First-principles data

Compound & Space group & Theory & Result \\
\hline
CsGeI6Y & No. 149 & r2SCAN+rVV10 & quadrupole coupling size (I) 345 MHz; highest NQR line (I) 95.0 MHz \\
Ca2Cu2Ge2La & No. 166 & r2SCAN+rVV10 & quadrupole coupling size (La) 12.5 MHz; highest NQR line (La) 2.69 MHz; field gradient Vzz (Cu) 8.06 ×10²¹ V/m²; field gradient's asymmetry (Cu) 0.00; quadrupole coupling size (Cu) 42.9 MHz; highest NQR line (Cu) 21.4 MHz \\
Co4Ge6Sc & No. 121 & r²SCAN & quadrupole coupling size (Co) 32.9 MHz; highest NQR line (Co) 7.04 MHz \\
Ca2F8MgSr & No. 10 & r²SCAN & quadrupole coupling size (Ca) 1.34 MHz; highest NQR line (Ca) 0.284 MHz; field gradient Vzz (Mg) 1.58 ×10²¹ V/m²; field gradient's asymmetry (Mg) 0.63; quadrupole coupling size (Mg) 7.62 MHz; highest NQR line (Mg) 2.14 MHz \\